Compound & Symmetry & Method & E$_{f}$ [eV/atom] \\
\hline
Al$_{2}$In$_{6}$Ba & P4/mmm, #123 & GGA-PBEsol & -0.1 \\